DFT results

## trigonal Se [P3221], +3.6% biaxial strain in the (11-20) plane
DFT-LDA results
remark: doubtful: the gap is so narrow that the bands may be crossed or inverted
calculated electronic band gap: 0.12 eV
lab value: unstrained Se (grey (trigonal), P3121): band gap = 1.8 eV

## hexagonal WSTe [P-6m2], at a pressure of 6 GPa
PBE0 results
calculated electronic band gap: 1.11 eV

## CdV2O6 [Fm-3m], at 5 GPa
HSEsol results
calculated electronic band gap: 0.92 eV

## tetragonal InNi$_2$Nb [P4/mmm]
DFT (PBEsol) results
calculated electronic band gap: 0.00 eV

## trigonal Re$_2$Mo$_2$S$_7$Se [P3m1], +3% (0001) biaxial strain
PBE+D3(BJ) results
calculated electronic band gap: 0.00 eV

## orthorhombic BiGaZr$_2$ [Amm2], applied [001]–[010] shear of +1.5%
DFT (PBEsol) results
calculated electronic band gap: 0.00 eV

## rutile (titanium(IV) oxide), under uniaxial strain of +2% in the [001] direction
r2SCAN meta-GGA results
calculated electronic band gap: 2.33 eV
lab value: unstrained TiO2 (rutile, P42/mnm): band gap = 3.0 eV

## orthorhombic NaPF$_4$ [Cmcm]
HSE06@PBE results
calculated electronic band gap: 5.22 eV

## Li2TaNbO6 [C2], +1% biaxial strain in the (100) plane
DFT (PBEsol) results
calculated electronic band gap: 3.80 eV

## trigonal InB$_2$Sb$_3$ [P3m1], at a pressure of 1.5 GPa
DFT-LDA results
calculated electronic band gap: 0.00 eV

## trigonal GaIn$_5$N$_6$ [P3m1], under uniaxial strain of -1% in the [0001] direction
DFT-LDA results
calculated electronic band gap: 0.00 eV

## CrGaF5 [Immm], +4.5% biaxial strain in the (010) plane, other dimensions held
DFT (PBEsol) results
calculated electronic band gap: 0.00 eV